DFT results

[PBEsol on HSE06 geometries] w-AlN, (Y(Al)–B(Al)) defect complex, charge -1, spin 1/2, about Cs symmetry, nucleus: Y with 5 N at 2.16 to 2.62 Å, part of the defect, 3.17 Å from the atom with the most spin: spin density integrated over the atom's Voronoi cell = 0.029 electrons
[r²SCAN on HSE06 geometries] ZB GaAs, Zr(Ga) center, charge 0, spin 1/2, about D2 symmetry, nucleus: Ga with 4 As at 2.44 to 2.46 Å, 4.05 Å from the atom with the most spin, mean of 4 alike (remark: another electronic state than HSE06's): spin density integrated over the atom's Voronoi cell = 0.001 electrons
[DD-PBE0 on HSE06 geometries] sinoite (Si2N2O), Mn(Si) center, charge -2, spin 5/2, about C1 symmetry, nucleus: Mn with 1 O at 1.92 Å and 3 N at 1.99 to 2.02 Å, part of the defect and with the most spin: spin density integrated over the atom's Voronoi cell = 4.565 electrons
[DD-PBE0 on HSE06 geometries] HfZrO4 (space group Pc, No. 7), (Ti(Hf)–Sc(Hf)) defect complex, polar orthorhombic phase, Hf and Zr in alternate (001) planes, charge 0, spin 1/2, about C1 symmetry, nucleus: Sc with 7 O at 2.10 to 2.32 Å, part of the defect, 2.16 Å from the atom with the most spin (remark: a lower, rearranged state exists): spin density integrated over the atom's Voronoi cell = -0.009 electrons